compound; space group; case; theory; remark; valence band maximum below the vacuum level [eV]
NaSmGeO4; Pnma; (010) surface; DFT (r2SCAN); 4f levels left out; 5.84
CsC₂N₃; No. 57; (010) slab; DFT (r2SCAN); -; 6.18
Ga3AsTe3; Cm; (010) surface; r²SCAN+rVV10; -; 5.13
Al₂MoO₆; No. 136; (110) slab; DFT (r2SCAN); -; 7.48
Bi₂O₃; No. 56; (110) slab; DFT (r2SCAN); -; 5.29
Y2FeCrO6; P21/c; (21-1) surface; r²SCAN+U; -; 5.67
TiSi₂O₆; No. 15; (110) slab; DFT (r2SCAN); -; 7.76
MgZn₂As₂; No. 164; (101̄1) slab; r²SCAN+rVV10; -; 4.28
CaAg₂Te₂; No. 164; (101̄1) slab; r²SCAN+rVV10; -; 4.80
C6Te2F12; P21/c; (011) surface; DFT (r2SCAN); -; 6.38
CuZnGaTe3; Cm; (010) surface; DFT (r2SCAN); -; 4.95
HoTaO₄; No. 15; (010) slab; DFT (r2SCAN); 4f levels left out; 7.95
GdInBr₆; No. 5; (001) slab; r²SCAN+rVV10; -; 7.66
PtS₂; No. 166; (0001) slab; r²SCAN+D4; -; 6.21
CuTaO3; C2/m; (110) surface; DFT (r2SCAN); -; 5.02
Sb₄SiSe₈; No. 216; (100) slab; r²SCAN+rVV10; -; 5.08
ZnMoTeO6; P21212; (001) surface; r²SCAN+rVV10; -; 8.13
full-Heusler Na₂TlSb; -; (111) slab; r²SCAN+rVV10; -; 3.40
Ga2GeO5; Pnnm; (110) surface; DFT (r2SCAN); -; 7.91
Sr₄CoTaO₈; No. 65; (010) slab, spin-unpolarized; DFT (r2SCAN); -; 3.03
lisiguangite (BiCuPtS₃); -; (001) slab; r²SCAN+rVV10; -; 5.18
ZnInAsTe; No. 160; (112̄0) slab; DFT (r2SCAN); -; 5.26
Pb₃V₂O₈; No. 14; (100) slab; DFT (r2SCAN); -; 5.84
CdBeTe₂; No. 33; (010) slab; r²SCAN+rVV10; -; 5.53
GeAsSe; No. 17; (010) slab; r²SCAN+rVV10; -; 5.90
BaNb2O6; Pbam; (010) surface; DFT (r2SCAN); -; 5.69
Ca₂ZnAs₂; No. 36; (130) slab; DFT (r2SCAN); -; 3.57
spinel CoRh₂O₄; -; (111) slab; DFT (r2SCAN); -; 4.52
double perovskite Ca₃TeO₆; -; (102̄) slab; DFT (r2SCAN); -; 4.94
low-temperature tetragonal La₂NiO₄; -; (100) slab; r²SCAN+U; -; 5.20
ordered GeSe₀.₇₅S₀.₂₅; No. 2; (001) slab; r²SCAN+rVV10; -; 5.03
Nb₂Pd₃Se₈; No. 55; (110) slab; r²SCAN+rVV10; -; 5.42